Calculated properties

1. low-cristobalite SiO2(101) (single-silanol coverage: 4.9 nm⁻²), band of the O-H stretch of weakly hydrogen-bonded OH bonded to Hf and Si (one mode per cell) at the reacting site after the step Hf-O-H* + TiCl4 → Hf-O-TiCl3* + HCl (earlier: HfCl4 binds at O-H and loses Cl as HCl, then H2O replaces the grafted group's Cl with OH, releasing HCl (three times)), in-plane cell area of 1.6 nm²: DFT (PBEsol) (remark: not checked against measurements; the product may have lower forms) out-of-plane IR intensity per cell 35 km/mol